DFT results

According to CCSD(T)//PBE0-D3(BJ), the gas-phase reaction ZnMe(hmds) → ZnMe + hmds (hmds: bis(trimethylsilyl)amido) (remark: not checked against measurements) has a BDE at 298 K of 421.0 kJ mol⁻¹.

At the transition-state theory on HSE06-D3(BJ)//r2SCAN+rVV10 with a ωB97M-V cluster correction level, the reaction Si2H6(g) → SiH3* + SiH3* (dissociative adsorption) at the two atoms of one dimer (bare Si and bare Si) on otherwise H-covered Si(001)-2×1, with one C atom in the nearest like top site that isn't bonded to the site (2.36 nm² cell) (remark: r2SCAN+rVV10 missed its lab check on barriers) shows a lg(r/s⁻¹) per free surface site, gas → TS, 1 Torr, 400 °C of 1.7, a lg(r/s⁻¹) per free surface site, gas → TS, 1 Torr, 600 °C of 1.7, a lg(r/s⁻¹) per free surface site, gas → TS, 1 Torr, 800 °C of 1.8, a lg(r/s⁻¹) per free surface site, gas → TS, 1 Torr, 1000 °C of 1.8, a log10 of the surface reaction rate constant in s⁻¹, starting from the adsorbed state, at 400 °C of 9.1 and a log10 of the surface reaction rate constant in s⁻¹, starting from the adsorbed state, at 600 °C of 9.8.

According to ωB97X-D3(BJ), gaseous Te(iPr)2⁺ (doublet, cation of: diisopropyltellurium) has a charge on the Te atom from Hirshfeld population analysis (HPA) of 0.60 e, a Hirshfeld charge on each isopropyl ligand of 0.20 e, a Hirshfeld spin population on the Te atom of 0.89 and a Hirshfeld spin population on each isopropyl ligand of 0.05.

According to rev-vdW-DF2, the band of the Hf-N stretch of N bonded to two C and Hf (mixed with the rock of CH3 bonded to N; the 2nd highest in wavenumber of 3 such; one mode per cell) at the reacting site after the step O-H* + Hf(NEtMe)4 → O-Hf(NEtMe)3* + HNEtMe on low-cristobalite SiO2(101) (single-silanol coverage: 4.9 nm⁻²) (1.6 nm² cell) (remark: the product may have lower forms) has a mean length of the bonds involved in the stretch of 2.043 Å.